Computed values

| formula | symmetry | case | functional | shear modulus μ [GPa] | E-modulus [GPa] | experiment |
|---|---|---|---|---|---|---|
| NbMoN | P4/nmm, no. 129 | - | r²SCAN | 172 | 435 | - |
| Sc<sub>2</sub>OsAu | Fm-3m, no. 225 | - | r2SCAN+rVV10 | 44 | 121 | - |
| Pd<sub>4</sub>CuIn | C2/m, no. 12 | - | r²SCAN | 37 | 103 | - |
| Zr<sub>4</sub>Ta<sub>2</sub>C<sub>5</sub> | C2/m, no. 12 | - | r²SCAN | 158 | 382 | - |
| Ba<sub>3</sub>PdSb<sub>2</sub> | Pnma, no. 62 | - | r2SCAN+rVV10 | 18 | 46 | - |
| ordered Sr<sub>0.25</sub>Ca<sub>0.75</sub>O | R-3m, no. 166 | - | r2SCAN+rVV10 | 76 | 186 | - |
| hafnium silicon selenide (HfSiSe) | P4/nmm, no. 129 | - | r2SCAN+rVV10 | 72 | 178 | - |
| Hg<sub>2</sub>BeTe<sub>3</sub> | Cmc2<sub>1</sub>, no. 36 | - | r2SCAN+rVV10 | 20 | 52 | - |
| beta-DyAl3 | R-3m | - | r²SCAN | 67 | 158 | - |
| RbZr<sub>5</sub>S<sub>8</sub> | C2/m, no. 12 | - | r²SCAN | 33 | 84 | - |
| CuNbTe<sub>2</sub> | P2<sub>1</sub>/m, no. 11 | - | r2SCAN+rVV10 | 43 | 109 | - |
| Ca<sub>3</sub>ZnNi<sub>4</sub>(SO<sub>4</sub>)<sub>8</sub> | C2/m, no. 12 | - | r2SCAN+U | 40 | 102 | - |
| Ag2BeSnSe4 | I-42m | - | r²SCAN | 18 | 50 | - |
| hexagonal TmPd6Si4 | P-6m2, #187 | - | r²SCAN | 57 | 153 | - |
| kesterite-type copper cadmium tin selenide | - | - | r2SCAN+rVV10 | 21 | 58 | - |
| alpha-elemental tin | Fd-3m, no. 227 | ISPIN = 1 | r2SCAN+rVV10 | 25.7 | 64.9 | Sn (I41/amd): Young's modulus 44.3 GPa (298 K); Sn (β, I41/amd): shear modulus 18 GPa |
| PaSnSb | I4/mmm | - | r²SCAN | 45 | 116 | - |
| Gd4O4Se3 | Amm2 | - | r²SCAN | 35 | 94 | - |
| LaAgSb<sub>2</sub> | P4/nmm, no. 129 | - | r²SCAN | 32 | 83 | - |
| trifluorosulfonium tetrafluoroborate ((SF<sub>3</sub>)(BF<sub>4</sub>)) | Pnma, no. 62 | - | r2SCAN+rVV10 | 8 | 21 | - |
| MnCo<sub>5</sub>Ga<sub>4</sub> | R-3m, no. 166 | - | r²SCAN | 71 | 189 | - |
| NaErP<sub>2</sub>S<sub>6</sub> | P-1, no. 2 | - | r2SCAN+rVV10 | 19 | 48 | - |
| PrPdSb | P6<sub>3</sub>/mmc, no. 194 | - | PBEsol | 37 | 98 | - |
| Ruddlesden-Popper Sr<sub>3</sub>Mn<sub>2</sub>O<sub>7</sub> | - | - | r²SCAN | 95 | 237 | - |